Simulation summary

HSE06 hybrid DFT run on a-Ge₀.₃₁As₀.₂₇Te₀.₁₂₆Se₀.₂₉₄ (remark: a learned potential made the glass) finished: theoretical energy gap excluding band tails = 1.65 eV
r²SCAN+rVV10 run on a-Si₀.₈₃N₀.₁₇ (2.592 g/cc) (remark: a learned potential made the glass) finished: Young's modulus of elasticity = 137 GPa, mean coordination number (MCN) = 3.86, mean bond distance = 2.186 angstrom, E_form = -0.0459 eV per atom, p = 3.3 GPa
r2SCAN meta-GGA run on a-Hf₀.₅₈Y₀.₃₆Al₀.₀₆O₁.₇₉ (remark: a learned potential made the glass) finished: static relative permittivity = 18.8
r²SCAN+rVV10 run on amorphous Al52Zn20Si18La10 oxide (remark: a learned potential made the glass) finished: volumetric mass density = 3.792 g/cm3, Young's modulus of elasticity = 106 GPa, average coordination number of the cations = 4.61, mean bond distance = 1.925 angstrom, E_form = -2.97 eV per atom
r²SCAN with HSE06's shift run on amorphous As44Se56 (remark: a learned potential made the glass; this method failed a lab check: Tauc gap, between like materials) finished: theoretical Tauc band gap = 1.55 eV
r2SCAN meta-GGA run on a-Ta₀.₅₂Ga₀.₂₆Ti₀.₂₂O₂.₁₃ (remark: a learned potential made the glass) finished: static relative permittivity = 17.6
r²SCAN+rVV10 run on amorphous Lu48Zr45Ta7 oxide (remark: a learned potential made the glass) finished: volumetric mass density = 7.381 g/cm3, Young's modulus of elasticity = 126 GPa, average coordination number of the cations = 6.23, mean bond distance = 2.169 angstrom, E_form = -3.67 eV per atom
HSE06 hybrid DFT run on a-Si₀.₇₁Al₀.₂₁Y₀.₀₈O₁.₈₅₅ (remark: a learned potential made the glass) finished: theoretical bandgap with tail states = 5.86 eV
r2SCAN meta-GGA run on a-Si₀.₅₆P₀.₃B₀.₁₄O₂.₀₈ (remark: a learned potential made the glass) finished: static relative permittivity = 4.31
r²SCAN with HSE06's shift run on a-Zr₀.₇₇Zn₀.₁₃Nb₀.₀₅Te₀.₀₅O₁.₈₉₅ (remark: a learned potential made the glass) finished: theoretical Tauc band gap = 4.63 eV, refractive index at 633 nm = 2.170
r²SCAN with HSE06's shift run on a-As₀.₄₇S₀.₅₃ (remark: a learned potential made the glass; this method failed a lab check: Tauc gap, between like materials) finished: theoretical Tauc band gap = 1.78 eV
r²SCAN+rVV10 run on amorphous Al41Si30B17Sr12 oxide (remark: a learned potential made the glass) finished: volumetric mass density = 2.760 g/cm3, Young's modulus of elasticity = 70.5 GPa, average coordination number of the cations = 4.33, mean bond distance = 1.855 angstrom, E_form = -3.04 eV per atom